Simulation summary

When a C atom (bonded to N and 3 C) of intact adsorbed Ta(NtBu)(NEt2)3 on adsorbate-free Mo(110) (adsorption density 0.65 nm⁻²) is calculated with PBEsol ΔSCF on r2SCAN+rVV10 geometries (remark: its lab check passed, but had no case like this), the core-level C 1s binding energy (from the Fermi level, calibrated to one measured line) is 286.30 eV. When an O vacancy with added H near the interface of Al-doped HfO2/SiO2 on Si(001) (0.5 Å into the amorphous SiO2 from interface 2, the first interface of SiO2 with HfO2) is calculated with DFT (r2SCAN) (remark: one site in one model; includes a wider rearrangement of the stack; not checked against measurements), the passivation reaction energy (negative if exothermic) exchanging atoms with H2 molecules (Fermi level at mid-gap of Si) is -0.03 eV.